With PBE0@PBE, we obtain for ordered Sn0.5Ge0.5S2 (I-4) (+1.6% uniaxial strain along [100]) a calculated minimum direct band gap of 3.792 eV.